am-InGaZnO$_4$, Zn atom (bonded to 5 O; 2.40 Å from the defect) at an O vacancy holding two H (charge +2; as one H on metal and a hydroxyl; the missing O was bonded to 1 In and 2 Ga; nearest metals Ga at 1.9 Å, Ga at 2.1 Å, In at 2.3 Å, Zn at 2.9 Å and Zn at 3.1 Å) by DFT-r2SCAN (remark: not checked against measurements; a learned potential made the glass; includes a lasting rearrangement of the glass; without the cell's charged background, about 0.2 eV higher per unit of positive charge; with the core hole its sign may differ) → initial-state Zn 1s core-level shift (CLS) from the mean Zn binding energy in the defect-free film -0.19 eV, initial-state Zn 1s core-level binding energy shift relative to the same atom in the defect-free structure -0.03 eV